r2SCAN+rVV10 with HSE06 band edges run on Cmc21 SrBi2Ta2O9(110) on R-3m SrCN2(11-20) finished: E_v(SrBi₂Ta₂O₉) - E_v(SrCN₂) = -1.25 eV, E_c(SrBi₂Ta₂O₉) - E_c(SrCN₂) = -1.92 eV